C₃MoZr₂ [#12], (101̄) facet | r²SCAN | surface energy per unit area 1.42 J m-2
AgRbS₃Zr [#63] | r²SCAN | volumetric mass density 4.35 g/cm^3 | ΔE vs. competing phases 37 meV per atom | atomization energy per atom 4.38 eV atom⁻¹
HPd₄Sn₄Te₄ [#146], spin-unpolarized | r²SCAN | volumetric mass density 8.13 g/cm^3 | atomization energy per atom 3.44 eV atom⁻¹ | DOS at the Fermi level 0.243 per eV per atom
Ni13Pt11 [P-3m1] | r²SCAN | total magnetic moment per atom 0.59 μB/atom
ordered Hf₂.₅Ti₀.₅Te₂ [#65] | r2SCAN+D4 | formation energy per atom -0.69 eV atom⁻¹
RbMgF3 [Cmcm] | r2SCAN+rVV10 | volumetric mass density 3.85 g/cm^3 | ΔE vs. competing phases 78 meV per atom | atomization energy per atom 4.58 eV atom⁻¹
As₂BeO₈Ti [#82] | HSE | calculated bandgap 5.27 eV
Ag₁₆B₈BiGa₇O₃₂ [#82] | r2SCANh | volumetric mass density 6.86 g/cm^3
MoNb₅Sb₂ [#134], O in an interstitial position | r²SCAN | change in total magnetic moment of the cell on adding one O atom 0.00 μ_B
K₇Mo₃O₁₃ [#36] | r2SCAN+U | formation energy per atom -2.03 eV atom⁻¹
NaLiSrRuSi [P4/nmm] | r²SCAN | total magnetic moment per atom 0.00 μB/atom
double perovskite IrLa₂MgO₆ | PBEsol+U | high-frequency dielectric constant 6.57 | lowest optical phonon frequency ω_opt(Γ) 79 1/cm | highest optical phonon frequency for q → 0 including the nonanalytic term 692 1/cm